Computed values

Pd12 Te1 (space group P-1) | DFT-r2SCAN | magnetic moment 0.19 Bohr magnetons per atom
Ag1 Al2 Cr1 (space group P4/mmm) | DFT-r2SCAN | magnetic moment 0.00 Bohr magnetons per atom
Fe1 Sc1 Zr2 (space group Immm) | DFT-r2SCAN | magnetic moment 0.00 Bohr magnetons per atom
Au1 Pd8 (space group I4/mmm) | DFT-r2SCAN | magnetic moment 0.27 Bohr magnetons per atom
Fe4 K14 O13 (space group P21/c) | r²SCAN+U | magnetic moment 0.00 Bohr magnetons per atom
yttrium francisite (YCu3O2(SeO3)2Cl) | r²SCAN+U | magnetic moment 0.20 Bohr magnetons per atom
Cs2 Hf1 Li1 Sb2 (space group Ibam) | r²SCAN+rVV10 | magnetic moment 0.00 Bohr magnetons per atom
Ba1 Cu1 F6 Hg1 (space group C2) | DFT-r2SCAN | magnetic moment 0.11 Bohr magnetons per atom
Ba2 O6 Sb1 Zn1 (space group R-3m) | DFT-r2SCAN | magnetic moment 0.00 Bohr magnetons per atom
BaCo2Ga5 (space group Immm) | DFT-r2SCAN | magnetic moment 0.00 Bohr magnetons per atom
Cl9 Cs3 Na1 V2 (space group C2/m) | r²SCAN+U+rVV10 | magnetic moment 0.00 Bohr magnetons per atom
Ag1 Ca2 Ni2 O12 V3 (space group I41/acd) | r²SCAN+U | magnetic moment 0.00 Bohr magnetons per atom
In1 O6 Ra2 Ru1 (space group Fm-3m) | DFT-r2SCAN | magnetic moment 0.00 Bohr magnetons per atom
Am1 Ce2 N3 (space group Immm) | DFT-r2SCAN | magnetic moment 0.00 Bohr magnetons per atom
CeZrV2O6 (space group R3) | r²SCAN+U | magnetic moment 0.00 Bohr magnetons per atom
Na3 Pa1 Sc2 Te6 (space group C2/m) | r²SCAN+rVV10 | magnetic moment 0.16 Bohr magnetons per atom